The (001) surface of Zr2O (P42/mnm) (8.1 Å film) was studied in HSE06, where its mean density of states in a window of roughly ±0.2 eV centred on E$_F$ equals 0.682 states/eV per atom.
A 2D form of NbTe$_5$ (No. 63) (1L) was studied in LDA, where its mean density of states in a window of roughly ±0.2 eV centred on E$_F$ equals 0.427 states/eV per atom.
the (1 1 0) SrRh$_2$SiGe surface (No. 129) (d$_{slab}$ = 8.5 Å) was studied in r2SCAN+SOC, where its mean density of states in a window of roughly ±0.2 eV centred on E$_F$ equals 0.466 states/eV per atom.
Within r2SCAN, the (100) surface of NiCu2Si (I-4m2) (9.0 Å film) is found to have a mean density of states in a window of roughly ±0.2 eV centred on E$_F$ of 0.379 states/eV per atom.
Within PBEsol, the (0 0 1) CrAu$_8$Ag$_2$ surface (No. 2) (d$_{slab}$ = 15.1 Å) (remark: not the ground state) is found to have a mean density of states in a window of roughly ±0.2 eV centred on E$_F$ of 0.358 states/eV per atom, a spin polarization around the Fermi energy of 20.94 % and a max. atomic spin moment m$_s$ of 3.663 μB.
the (1 1 0) Zr$_5$Ru$_4$Cu surface (No. 123) (d$_{slab}$ = 9.1 Å) was studied in r2SCAN, where its mean density of states in a window of roughly ±0.2 eV centred on E$_F$ equals 0.755 states/eV per atom.
the (0 1 0) Y$_2$FeC$_2$ surface (No. 12) (d$_{slab}$ = 10.0 Å) was studied in v2-sregTM, where its mean density of states in a window of roughly ±0.2 eV centred on E$_F$ equals 0.570 states/eV per atom, its spin polarization around the Fermi energy equals 14.58 % and its max. atomic spin moment m$_s$ equals 1.735 μB.
The (110) surface of Nb5Mo (P4/mmm) (4.6 Å film) was studied in HSE06 (remark: doubtful), where its mean density of states in a window of roughly ±0.2 eV centred on E$_F$ equals 0.856 states/eV per atom.